Within mBEEF, Sn2PbSi in P-6m2 (uniaxial strain ∥ [0001]: -1%) is found to have a density of states within about 0.2 eV of the Fermi level of 0.147 states/eV per atom.
Within vdW-DF3-opt1, Pd4Au in C2/m is found to have a density of states within about 0.2 eV of the Fermi level of 1.727 states/eV per atom.